Simulation summary

| formula | symmetry | system | theory | remark | energy of formation [eV] |
|---|---|---|---|---|---|
| HfZrS4 | P-3m1 | neutral Hf vacancy, under +1.5% of biaxial strain in the (0001) plane, 24-atom cell, from the pure elements | PBE+D3(BJ) | - | 7.29 |
| LaCuGa₃ | I4mm | neutral Ga-site vacancy (V_Ga) (5-fold site), 25-atom cell, from the pure elements | optB88-vdW | doubtful: it includes the strain energy of another functional's geometry | 1.58 |
| ordered Mg₀.₅Zn₀.₅O | P3m1 | neutral O-site vacancy (V_O) (site 5 of 6), 48-atom cell, from the pure elements | SevenNet-0+D3(BJ) (machine-learned potential) | - | 6.14 |
| ordered Sn₀.₁₂₅Si₀.₃₇₅Ge₀.₅ | Cm | neutral Ge-site vacancy (V_Ge) (site 8 of 8), 48-atom cell, from the pure elements | rSCAN | doubtful: it includes the strain energy of another functional's geometry | 0.87 |
| ZrNi₄Zn | F4̄3m | neutral Ni-on-Zr antisite defect (Ni_Zr), 24-atom cell, from the pure elements | GGA-PBEsol | - | 3.31 |
| CdS | I4̄m2 | neutral Cd-site vacancy (V_Cd), under -0.5% of biaxial strain in the (001) plane, 32-atom cell, S-rich | PBE+D3(BJ) | doubtful: it includes the strain energy of another functional's geometry | 2.90 |
| Li₂O | R3̄m | neutral O-site vacancy (V_O), under +1.6% of biaxial strain in the (111) plane, 24-atom cell, O-rich | GGA-PBE | doubtful: it includes the strain energy of another functional's geometry | 6.62 |
| ordered Ge₀.₅Si₀.₅O₂ | P2/c | neutral Ge-site vacancy (V_Ge), 24-atom cell, from the pure elements | r²SCAN | doubtful: it includes the strain energy of another functional's geometry | 10.96 |